First-principles data

1. a-HfO2 (6.7 OH/nm²), reaction C6H11O* + H* → C6H12O at a full inhibitor layer of 3-hexyne (bound by hexyne + H* → C6H11*; 2.5 per nm²), 1.19 nm² surface unit cell: transition-state theory on optB88-vdW//r²SCAN+rVV10 (remark: r2SCAN+rVV10 missed its lab check on layers' densities and losses; one patch of a glass that a learned potential made) kB T² d ln k_fwd/dT at 250 °C 0.55 eV, log10 of the forward rate coefficient in s⁻¹ at 250 °C 8.2, lg(k_rev/s⁻¹), T = 250 °C 11.6, kB T² d ln k_des/dT for the gaseous product at 250 °C 1.26 eV, log10 of the desorption rate constant of the gaseous product in s⁻¹ at 250 °C 5.9
2. a-Al2O3 (7.2 OH/nm²), reaction C4H12NOSi* + H* → C4H13NOSi at a full inhibitor layer of bis(dimethylamino)dimethylsilane (bound by SiMe2(NMe2)2 + H* → SiC4H12N* + C2H7N; 1.8 per nm²), 1.11 nm² surface unit cell: transition-state theory on HSE06-D3(BJ)//r²SCAN+rVV10 (remark: r2SCAN+rVV10 missed its lab check on layers' densities and losses; one patch of a glass that a learned potential made; the slab has a lower form) kB T² d ln k_fwd/dT at 250 °C 0.37 eV, log10 of the forward rate coefficient in s⁻¹ at 250 °C 9.4, lg(k_rev/s⁻¹), T = 250 °C 12.7, kB T² d ln k_des/dT for the gaseous product at 250 °C 1.36 eV, log10 of the desorption rate constant of the gaseous product in s⁻¹ at 250 °C 5.8
3. a-SiO2 (4.1 OH/nm²), reaction C11H19O2* + H* → Hthd at a full inhibitor layer of 2,2,6,6-tetramethyl-3,5-heptanedione (enol) (bound by Hthd + OH* → C11H19O2* + H2O; 1.4 per nm²), 1.45 nm² surface unit cell: transition-state theory on ωB97M-V//r²SCAN+rVV10 (remark: r2SCAN+rVV10 missed its lab check on layers' densities and losses; one patch of a glass that a learned potential made; the reference surface relaxed to a lower form; the slab has a lower form) kB T² d ln k_fwd/dT at 250 °C 2.44 eV, log10 of the forward rate coefficient in s⁻¹ at 250 °C -10.3, lg(k_rev/s⁻¹), T = 250 °C 10.8, kB T² d ln k_des/dT for the gaseous product at 250 °C 1.14 eV, log10 of the desorption rate constant of the gaseous product in s⁻¹ at 250 °C 6.5
4. a-TiO2 (4.1 OH/nm²), reaction C4H12NOSi* + H* → C4H13NOSi at a full inhibitor layer of bis(dimethylamino)dimethylsilane (bound by SiMe2(NMe2)2 + H* → SiC4H12N* + C2H7N; 2.0 per nm²), 1.46 nm² surface unit cell: transition-state theory on HSE06-D3(BJ)//r²SCAN+rVV10 (remark: r2SCAN+rVV10 missed its lab check on layers' densities and losses; a higher saddle may lie on the way; one patch of a glass that a learned potential made) kB T² d ln k_fwd/dT at 250 °C 0.77 eV, log10 of the forward rate coefficient in s⁻¹ at 250 °C 4.6, lg(k_rev/s⁻¹), T = 250 °C 6.0
5. Mo (110), bare, reaction C5H13O2Si* → C3H7* + C2H6O2Si* at a full inhibitor layer of trimethoxy(propyl)silane (bound by Si(nPr)(OMe)3 → SiC5H13O2* + CH2O* + ½ H2; 2.0 per nm²), 1.54 nm² surface unit cell: transition-state theory on r²SCAN+rVV10 (remark: this method missed its lab check on layers' densities and losses; a higher saddle may lie on the way) kB T² d ln k_fwd/dT at 250 °C 0.83 eV, common logarithm of the preexponential factor (in s⁻¹) of the forward rate constant at 250 °C 13.2, log10 of the forward rate coefficient in s⁻¹ at 250 °C 5.1, log10 of forward reaction events per site per second at 250 °C, disregarding the reverse reaction 5.1